LiMgIrSn [No. 216] was studied in r2SCAN, from the optical spectrum, where its intraband plasma frequency equals 6.66 eV.